First-principles data

At the r2SCAN meta-GGA level, a Si vacancy with added 4 H near the interface of SiO2 on the polar faces of 4H-SiC (0.7 Å into the 4H-SiC from interface 1, the Si face, (0001), of 4H-SiC against SiO2) (remark: one site in one model; this method missed its lab check) shows a O-H bond length (charge state 0) of 0.963 Å, a harmonic O-H stretch wavenumber (charge state 0) of 3797 cm-1, an anharmonic O-H stretch wavenumber (charge state 0) of 3624 cm-1, a harmonic O-D stretch wavenumber (charge state 0) of 2764 cm-1 and an anharmonic O-D stretch wavenumber (charge state 0) of 2672 cm-1.
At the r2SCAN meta-GGA level, a regular Si-Si bond with added OH near the interface of Si4O5N2 on Si(001) (1.0 Å into the Si from interface 1) (remark: one site in one model; this method missed its lab check) shows a O-H bond length (charge state +1) of 1.007 Å, a harmonic O-H stretch wavenumber (charge state +1) of 2930 cm-1, an anharmonic O-H stretch wavenumber (charge state +1) of 2484 cm-1, a harmonic O-D stretch wavenumber (charge state +1) of 2133 cm-1 and an anharmonic O-D stretch wavenumber (charge state +1) of 1906 cm-1.